Compound & Symmetry & Method & Shortest Pd–Bi distance [Å] & Shortest K–Pd distance [Å] \\
\hline
KPd$_2$Bi$_2$ & C2/m, no. 12 & r2SCAN+rVV10 & 2.72 & 3.34 \\